Computed values

DFT-PBEsol run on Zr3C2 (R-3c), (0001) surface, 5.4 Å film finished: surface energy = 2.56 J/m²
DFT-r2SCAN run on PaC2 (I4/mmm), (001) surface, slab thickness = 12.2 Å finished: surface energy = 1.69 J/m²
SevenNet-l3i5 (machine-learned potential) run on PtSn4 (Ccce), (110) surface, slab thickness = 11.2 Å finished: surface energy = 0.44 J/m²
SevenNet-0 (machine-learned potential) run on Cu2NiSn (P21/m), (010) surface, 8.6 Å film finished: surface energy = 0.91 J/m²